First-principles data

We ran PET-OMat-S+D3(BJ) (machine-learned potential) on tetragonal Mg₂HgZn₂Se₅ (I4̄m2, No. 119) and found that its shear modulus (Hill average) is 18.20 GPa, its Young's modulus (Hill average) is 49.08 GPa, its elastic constant C11 is 84.52 GPa, its elastic constant C12 is 30.23 GPa, its elastic constant C13 is 46.96 GPa and its elastic constant C33 is 69.46 GPa. We ran MACE-MPA-0 (machine-learned potential) on tetragonal Sc₂CoIn₈ (P4/mmm, No. 123) and found that its shear modulus (Hill average) is 28.30 GPa, its Young's modulus (Hill average) is 74.13 GPa, its elastic constant C11 is 103.5 GPa, its elastic constant C12 is 46.53 GPa, its elastic constant C13 is 47.44 GPa and its elastic constant C33 is 95.52 GPa. When rhombohedral InAl₆P₆Sb (R3m, No. 160) is calculated with PET-OMAD-S (machine-learned potential), the shear modulus (Hill average) is 35.01 GPa, the Young's modulus (Hill average) is 90.72 GPa, the elastic constant C11 is 124.3 GPa, the elastic constant C12 is 51.59 GPa, the elastic constant C13 is 42.52 GPa and the elastic constant C33 is 144.9 GPa. We ran MACE-MPA-0 (machine-learned potential) on cubic RuPd₃ (Pm3̄m, No. 221) and found that its shear modulus (Hill average) is 75.78 GPa, its Young's modulus (Hill average) is 199.7 GPa, its elastic constant C11 is 239.5 GPa, its elastic constant C12 is 154.1 GPa, its elastic constant C44 is 111.3 GPa and its Poisson's ratio (Hill average) is 0.318. When cubic La₃HgO (Pm3̄m, No. 221) is calculated with MACE-MPA-0 (machine-learned potential), the shear modulus (Hill average) is 28.22 GPa, the Young's modulus (Hill average) is 74.31 GPa, the elastic constant C11 is 109.6 GPa, the elastic constant C12 is 46.53 GPa, the elastic constant C44 is 26.21 GPa and the Poisson's ratio (Hill average) is 0.317. We ran GGA-PBEsol on Ca6Si2NF (Fm-3m) and found that its shear modulus (Hill average) is 45.66 GPa, its Young's modulus (Hill average) is 107.2 GPa, its elastic constant C11 is 118.3 GPa, its elastic constant C12 is 22.90 GPa, its elastic constant C44 is 44.35 GPa and its Poisson's ratio (Hill average) is 0.173. When trigonal Mg₂Y₃Sn (P3̄m1, No. 164) is calculated with PET-OMat-S (machine-learned potential), the shear modulus (Hill average) is 21.63 GPa, the Young's modulus (Hill average) is 56.27 GPa, the elastic constant C11 is 94.41 GPa, the elastic constant C12 is 30.93 GPa, the elastic constant C13 is 17.19 GPa and the elastic constant C33 is 104.3 GPa. We ran PET-OMat-S (machine-learned potential) on ScAgSn2Se4 (P-1) (P-1 order) and found that its shear modulus (Hill average) is 14.68 GPa, its Young's modulus (Hill average) is 39.38 GPa, its highest zone-centre vibration of the computed cell is 213.7 cm⁻¹, its energy relative to the P2/m order is -26.52 meV/atom, its Poisson's ratio (Hill average) is 0.341 and its longitudinal speed of sound in a polycrystal is 3.247 km/s.